Simulation summary

Zn diffusion along the (112̄4)[11̄00] symmetric tilt grain boundary in hcp Ru / r2SCAN meta-GGA (remark: this method missed its lab check) / energy change on segregation from the lowest-energy site in bulk Ru (negative if energetically favourable) -0.74 eV